Within a mean-field microkinetic model on rev-vdW-DF2 (worse than guessing on published processes), thermal atomic layer deposition of MoSi2 from Mo(CO)6 followed by SiH4 on the Si-terminated (112) surface of tetragonal MoSi2 (doses: 10 Pa for 2 s then 100 Pa for 10 s, with 5 s purges) (remark: this model missed its lab check; the model has no sink for the precursor's carbon, so any that stays limits growth; saturation is unsure, as dense layers rebuild the surface; no growth of MoSi2; that may be false, as this functional puts deposition too far uphill; not yet steady) is found to have a net Mo deposition per ALD cycle at 300 °C of 0.00 atoms/nm² and a net Si deposition per ALD cycle at 300 °C of 0.0084 atoms/nm².

Within a mean-field microkinetic model on r2SCAN+rVV10//rev-vdW-DF2 (worse than guessing on published processes), AB-type thermal ALD of Mo on Mo(110) (A = Mo(CH2CHCH2)4, B = 1,3-cyclohexadiene) (doses: 10 Pa for 2 s then 100 Pa for 10 s, with 5 s purges, chd: 1,3-cyclohexadiene) (remark: this model missed its lab check; the precursor already loosens a ligand as it lands; the model has no sink for the precursor's carbon, so any that stays limits growth; no growth of Mo, with solid C favoured; that may be false, as this functional puts deposition too far uphill; not yet steady) is found to have a net Mo deposition per ALD cycle at 100 °C of 0.0092 atoms/nm².

thermal ALD, film: Mo3Si, starting surface: Mo3Si(110), Si-terminated, pulse sequence: MoO2Br2, SiH4, H2 (doses: 10 Pa for 2 s then 100 Pa for 10 s then 100 Pa for 10 s, with 5 s purges) was studied in a mean-field microkinetic model on r2SCAN+rVV10//rev-vdW-DF2 (worse than guessing on published processes) (remark: this model missed its lab check; some by-products' volatility is assumed; saturation is unsure, as dense layers rebuild the surface; self-limited growth, off the film's composition, with solid SiO2 favoured), where its net Mo deposition per ALD cycle at 400 °C equals 2.5 atoms/nm² and its net Si deposition per ALD cycle at 400 °C equals 5.0 atoms/nm².